Compound, Symmetry, Case, Method, Remark, Result
In6Al, C2/m, "(100) surface, 11.7 Å film", rev-vdW-DF2, -, vacuum work function 4.06 eV
Hg2TeSe, "P-4m2, tetragonal", "neutral antisite mercury on the selenium sublattice, vs. pure elements, 32 atoms/cell", PET-OMAD-S (machine-learned potential), -, formation energy 1.25 eV
Li3AgPCl, R3m, -, PBEsol, -, E_f -0.70 eV atom⁻¹
scandium indium aluminum nitride (ScInAlN3), "P3m1, trigonal", "(11-20)-oriented surface, film thickness 9.4 Å", PBEsol, -, average nearest-neighbor distance ⟨dNN⟩ 2.053 angstrom; height difference between the highest and lowest nuclei in the film 8.059 angstrom; shortest interatomic contact 1.889 angstrom
chalcopyrite InCuSe2, "I-42d, tetragonal", "titanium dopant on an indium site, 1 out of 8", r2SCAN, -, total magnetic moment per cell 0.960 μ_B; largest atomic spin magnetic moment 0.753 μ_B
Ge11Si, "P1, triclinic", "antimony dopant on a germanium site (site 7 of 11), 1 out of 22", r2SCAN+rVV10, -, calculated E_LUMO − E_HOMO 0.000 eV
Hf4PtCd intermetallic, "C2/m, monoclinic", "(100)-oriented surface, film thickness 22.6 Å", PBEsol, -, density of states N(E) averaged over approximately EF ± 0.2 eV 0.958 states/eV per atom
GaAl intermetallic, "Pm, monoclinic", "neutral missing gallium atom (next to 5 Al and 7 Ga), calculated in a cell of 32 atoms", r2SCAN, -, density of states N(E) averaged over approximately EF ± 0.4 eV 0.341 states/eV per atom
hexagonal Cr2N, -, "oxygen dopant on a nitrogen site (site 1 of 2), 1 out of 9", r2SCAN, -, density of states N(E) averaged over approximately EF ± 0.4 eV 1.045 states/eV per atom
Ga2In2Te3Se, -, 2D slab, r2SCAN, -, E_f -0.48 eV atom⁻¹
CdZnTe2, P1, -, r2SCAN, -, cell length a 4.462 angstrom; b-axis lattice constant 7.740 angstrom; c lattice constant 7.790 angstrom
Y2Sc3N5, Immm, "(010) surface, 4.6 Å film", PET-MAD-S 1.6 (machine-learned potential), -, surface energy σ 1.13 J m-2
hafnium zirconium carbide (HfZrC2), "P4/mmm, tetragonal", "(110)-oriented surface, film thickness 7.0 Å", PBEsol, -, surface energy σ 1.92 J m-2
InBi2SbTe6, -, "neutral missing bismuth atom (site 1 of 2) in a sheet, calculated in a cell of 20 atoms", LDA, -, vacuum work function 5.43 eV
yttrium niobium oxide (YNbO4), "P21, monoclinic", "(001)-oriented surface, film thickness 15.8 Å", PBEsol, -, average nearest-neighbor distance ⟨dNN⟩ 2.010 angstrom; height difference between the highest and lowest nuclei in the film 14.84 angstrom; shortest interatomic contact 1.917 angstrom
Al2NP(11-20), "R-3m, rhombohedral", film thickness 6.3 Å, SevenNet-0 (machine-learned potential), -, surface energy σ 0.43 J m-2
Zr2CS MAX phase, -, "neutral antisite carbon on the sulfur sublattice, vs. pure elements, 32 atoms/cell", PBEsol, -, formation energy 3.89 eV
Al2Ga2N2AsP, "Pm, monoclinic", -, BLYP, doubtful: it includes the strain energy of another functional's geometry, ΔH_mix relative to GaAlNP (R3m) and GaAlNAs (R3m) 5.037 meV atom⁻¹
geikielite (TiMgO3), -, "nitrogen dopant on an oxygen site, 16.7% N-doped", LDA+U, -, total magnetic moment per cell 1 μ_B; largest atomic spin magnetic moment 0.557 μ_B
YCoGa5, P4/mmm, "Ca substituting for Y, 1 in 4", PBEsol, -, density of states N(E) averaged over approximately EF ± 0.4 eV 0.342 states/eV per atom
B1 RbCl(001), -, film thickness 9.8 Å, SevenNet-l3i5 (machine-learned potential), -, surface energy σ 0.11 J m-2
MnCoPdNi5, P4/mmm, -, PBE, -, density of states N(E) averaged over approximately EF ± 0.4 eV 1.097 states/eV per atom; degree of spin polarisation around EF -52.81 %; largest atomic spin magnetic moment 3.450 μ_B
Na3AsS4, "P-421c, tetragonal", -, PBEsol, -, "C33 42.78 GPa; C44 3.68 GPa; maximum zone-centre vibrational frequency of the computational cell 412.7 1/cm; Voigt-Reuss-Hill Poisson ratio ν_VRH 0.355; longitudinal acoustic velocity (polycrystalline average) 3.711 km s⁻¹; speed of sound (shear waves, polycrystal) 1.760 km s⁻¹"
Al2TeSe, R3m, "sheet, 1 layer", LDA, -, cleavage energy Ecl 0.15 J m-2